Computed values

r2SCAN+rVV10 predicts that rubidium bismuth bromide (RbBi₂Br₇) (P1̄, no. 2) has a mean force-constant self-term for Rb of 10 N/m, a mean force-constant self-term for Bi of 122 N/m and a mean force-constant self-term for Br of 50 N/m. r2SCAN predicts that In2SnO5 (Pnma) has a highest lattice vibrational frequency of 953 1/cm, an average phonon frequency ⟨ω⟩ of 334 1/cm, a Debye temperature ΘD based on the mean phonon frequency ⟨ω⟩ of 640 K, a maximum phonon gap width Δω_max of 158 1/cm, a vibrational energy at 0 K of 62.1 meV per atom and a specific heat at constant volume at 298 K of 0.366 kJ/(kg K).